{"formula": "BiSbSeTe₂", "sg": "#160", "case": "isolated sheet, 1 ML", "xc": "PBEsol+D3(BJ)", "remark": "doubtful", "ionization potential [eV]": 5.14}
{"formula": "Al₂AsSb", "sg": "#115", "case": "point defect Sn_Sb, 1/8 substitution", "xc": "DFT-LDA", "theoretical maximum bandgap in the neighbourhood of the Fermi energy [eV]": 0.513, "theoretical energy gap between occupied and unoccupied states [eV]": 0.000}
{"formula": "CoNiSi₄", "sg": "#123", "case": "point defect V_Ni⁰, 24 atoms per supercell", "xc": "DFT-LDA", "D(E) averaged from about 0.4 eV below to about 0.4 eV above E_F [states/eV per atom]": 0.245}
{"formula": "Mg2SiGeO6", "sg": "R3", "xc": "r2SCAN+rVV10", "remark": "doubtful: it includes the strain energy of another functional's geometry", "heat of formation [eV atom⁻¹]": -2.75}
{"formula": "Zr₂Rh", "sg": "#140", "case": "(101)-oriented surface, slab thickness = 6.3 Å", "xc": "WC", "D(E) averaged from about 0.2 eV below to about 0.2 eV above E_F [states/eV per atom]": 1.358}
{"formula": "Ge₇Si", "sg": "#146", "case": "point defect B_Si, 1/4 substitution", "xc": "DFT-LDA", "a-axis lattice constant [Å]": 9.555, "lattice parameter c [Å]": 5.907, "doped-site bond distance d_avg, averaged over the 4 nearest neighbours [Å]": 2.109, "relative change in volume per atom [%]": -2.785}
{"formula": "ZrTiO₄", "sg": "#30", "case": "point defect V_Zr⁰, supercell size: 24 atoms, reference: pure elements", "xc": "PET-OMat-S (machine-learned potential)", "E_f [eV]": 15.94}
{"formula": "alpha-SnO", "xc": "SevenNet-l3i5 (machine-learned potential)", "remark": "doubtful: it includes the strain energy of another functional's geometry", "heat of formation [eV atom⁻¹]": -1.27, "lab value": "formation enthalpy -68.4 kcal/mol, or -1.48 eV/atom (single crystal, 298 K)"}
{"formula": "InGaSSe", "sg": "#160", "case": "isolated sheet, 1 ML", "xc": "PBE+D3(BJ)", "remark": "doubtful", "ionization potential [eV]": 5.91}
{"formula": "wurtzite ZnSe", "case": "(112̄0)-oriented surface, slab thickness = 6.0 Å", "xc": "HSE06@PBE", "theoretical bandgap [eV]": 3.32, "lab value": "bulk ZnSe (wurtzite, P63mc): band gap 2.8 eV (0 K, direct)"}
{"formula": "HfC", "case": "(001) thin film, around 12 angstroms thick, outermost hafnium swapped out for zirconium", "xc": "GGA-PBEsol", "mean NN distance [Å]": 2.271, "out-of-plane distance between the outermost atoms [Å]": 9.227, "nearest-neighbor distance between a substituted site and the rest of the film [Å]": 2.235}
{"formula": "CoPtNi", "sg": "#156", "xc": "r²SCAN", "D(E) averaged from about 0.4 eV below to about 0.4 eV above E_F [states/eV per atom]": 0.998, "spin polarization ratio near the Fermi energy [%]": -68.41, "largest on-site spin moment [Bohr magnetons]": 2.032}
{"formula": "Ni₃Sn", "sg": "#194", "case": "(0001)-oriented surface, slab thickness = 8.4 Å", "xc": "GGA-PBEsol", "mean NN distance [Å]": 2.511, "film thickness (nucleus to nucleus) [Å]": 6.623, "shortest nearest-neighbor distance [Å]": 2.480}
{"formula": "LaTe3", "case": "neutral Te vacancy (6-fold site) in a sheet, 32-atom cell", "xc": "GGA-PBE", "remark": "doubtful", "D(E) averaged from about 0.4 eV below to about 0.4 eV above E_F [states/eV per atom]": 0.246}
{"formula": "zincite (ZnO)", "case": "(101̄0)-oriented surface, slab thickness = 5.6 Å", "xc": "GGA-PBE", "remark": "doubtful: it includes the strain energy of another functional's geometry", "surface formation energy [J m-2]": 0.83}
{"formula": "rock-salt TlBr", "sg": "Fm-3m", "case": "(001) surface, 16.9 Å film", "xc": "GGA-PBE", "E_vac − E_CBM [eV]": 2.95}
{"formula": "SnSi₅", "sg": "#42", "case": "point defect Ge_Si (site 6 of 7), 1/30 substitution", "xc": "optB88-vdW", "remark": "doubtful: it includes the strain energy of another functional's geometry", "substitution energy [eV]": 0.01}
{"formula": "Cr3Si-type Mo₃Al", "case": "point defect Mn_Al, 1/8 substitution", "xc": "GGA-PBE", "substitution energy [eV]": 1.38}
{"formula": "quartz-type GeO₂", "case": "point defect V_Ge⁰, 27 atoms per supercell", "xc": "GGA-PBE", "remark": "doubtful", "largest on-site spin moment [Bohr magnetons]": 0.829}
{"formula": "β-Nb₂N", "case": "(101̄0)-oriented surface, slab thickness = 13.7 Å", "xc": "GGA-PBEsol", "mean NN distance [Å]": 2.111, "film thickness (nucleus to nucleus) [Å]": 12.15, "shortest nearest-neighbor distance [Å]": 1.998}
{"formula": "Ta₄WTiC₆", "sg": "#12", "case": "(010)-oriented surface, slab thickness = 4.7 Å", "xc": "GGA-PBE", "D(E) averaged from about 0.2 eV below to about 0.2 eV above E_F [states/eV per atom]": 0.668}
{"formula": "δ-Ni₂Al₃", "case": "(101̄0)-oriented surface, slab thickness = 7.0 Å", "xc": "PET-OMat-S (machine-learned potential)", "surface formation energy [J m-2]": 2.17}
{"formula": "BN", "sg": "#187", "case": "isolated sheet, 3-layer stack", "xc": "DFT-LDA", "energy of cleavage [J m-2]": 0.16}
{"formula": "BaSrCd₄As₄", "sg": "#164", "case": "point defect Cd_As⁰ (4-fold site), supercell size: 30 atoms, reference: pure elements", "xc": "SevenNet-l3i5 (machine-learned potential)", "E_f [eV]": 1.59}
{"formula": "ScTaB2", "sg": "Pmn21", "case": "(100) surface, 4.7 Å film", "xc": "GGA-PBEsol", "work function Φ [eV]": 3.69}
{"formula": "RhCo", "sg": "#38", "case": "(010)-oriented surface, slab thickness = 7.4 Å", "xc": "GGA-PBEsol", "surface formation energy [J m-2]": 2.72}
{"formula": "Zr₃MoN₄", "sg": "#187", "case": "(112̄0)-oriented surface, slab thickness = 7.8 Å", "xc": "MACE-MPA-0 (machine-learned potential)", "surface formation energy [J m-2]": 1.79}
{"formula": "TiMo₂ReS₈", "sg": "#25", "case": "point defect Ti_Mo⁰ (site 1 of 2), supercell size: 24 atoms, reference: pure elements", "xc": "optB88-vdW", "remark": "doubtful: it includes the strain energy of another functional's geometry", "E_f [eV]": -2.33}
{"formula": "Ge₂BiSb₃Te₈", "sg": "#6", "case": "isolated sheet, 2-layer stack", "xc": "DFT-LDA", "remark": "doubtful", "work function Φ [eV]": 4.50}
{"formula": "MgZnO₂", "sg": "#24", "case": "point defect Ga_Zn, -1% (100) epitaxial strain, dopant fraction 1/8", "xc": "SevenNet-l3i5 (machine-learned potential)", "substitution energy [eV]": -0.30}
{"formula": "InAlN₂", "sg": "#156", "xc": "DFT-LDA", "a-axis lattice constant [Å]": 3.277, "lattice parameter c [Å]": 5.402, "calculated density [g/cc]": 5.614, "mean NN distance [Å]": 1.938, "mean separation ⟨d⟩ between aluminum and its 4 closest neighbors [Å]": 1.940}
{"formula": "In3Ga2AlP6", "sg": "C2", "xc": "r²SCAN", "heat of formation [eV atom⁻¹]": -0.46}